magnesium zinc oxide (Mg₇ZnO₈) (space group Cm), neutral O self-interstitial (Oᵢ), cell size N_atoms = 32 by HSE => computed largest Eg near the Fermi energy 4.495 eV, computed electronic gap between occupied and empty levels 4.495 eV
BaNb4O6 (space group Cmmm), Sb substituting for Nb (5-fold site), 1 in 12 by r²SCAN => a-axis lattice constant 5.979 angstrom, length of lattice vector b 5.968 angstrom, length of lattice vector c 8.285 angstrom, average bond length at the dopant site (5 nearest neighbors) 2.211 angstrom, atomic volume change ΔΩ/Ω0 2.379 %
sodium gold carbide (NaAuC₂) (space group P4/mmm), (110) surface plane, 7.9 Å thick layer by TASK => electron affinity (EA) 2.9 eV
Ti-Co-Al compound Ti₂Co₂Al (space group P4/mbm) by r²SCAN => E_form -0.4 eV atom⁻¹